Simulation summary

## Si₀.₅Ge₀.₅(100) surface with OH on the Si atom and H on the Ge atom of every dimer, on alternating sides of the dimer row, etch step (*GeH)(*Si)2Si(OH) + H2O(g) + H2O(g) → (*Si)2Si(OH)2 + *GeH2 + H2O(g) (H2O breaking the Si-Ge dimer bond, with a second H2O as the proton's relay), initial d(Si–O) = 1.66 Å, d(Si–Si) = 2.35 and 2.36 Å, d(Si–Ge) = 2.47 Å at the reacting Si, 2.47 Å bond cleaved, 1.22 nm² supercell
r2SCAN+rVV10 results
remark: one random arrangement of the alloy; so low a frequency is only rough
lower limit on the imaginary-mode frequency νi at the saddle point: 101 cm-1

## α-cristobalite SiO2(101) with 4.9 single silanols per nm², reaction La-O-H* + TiCl4 → La-O-TiCl3* + HCl (next cycle's ligand exchange; following O-H* + LaCp3 → O-La(C5H5)2* + CpH and then O-La(C5H5)2* + H2O → O-La(C5H5)(OH)* + CpH and then O-La(C5H5)(OH)* + H2O → O-La(OH)2* + CpH; the grafted La is bonded to two O and two OH of the surface), 1.63 nm² cell
r2SCAN+rVV10 results
remark: the starting surface has a lower form; so low a frequency is only rough
lower limit on νi of the TS imaginary mode: 189 cm-1

## otherwise clean GaP(110), reaction AsH2* → AsH* + H* (decomposition of an adsorbed fragment; the group's H moves to a surface P atom that is three or more bonds from its site, and its As atom bonds to a surface P atom that is three or more bonds from its site) at two bonded surface atoms (Ga-AsH2 and P-H), 1.25 nm² cell
r2SCAN+rVV10 results
remark: the saddle may be that of another motion; so low a frequency is only rough
lower limit on νi of the TS imaginary mode: 115 cm-1

## otherwise H-terminated Si(001)-(2×1), reaction GeCl3* + H* → GeCl2* + HCl(g) (elimination from an adsorbed fragment; the group's Cl leaves with the other site's H) at the two atoms of one dimer (Si-GeCl3 and Si-H), cell area 2.36 nm²
r2SCAN+rVV10 results
remark: the saddle may be that of another motion; so low a frequency is only rough
lower limit on νi of the TS imaginary mode: 46 cm-1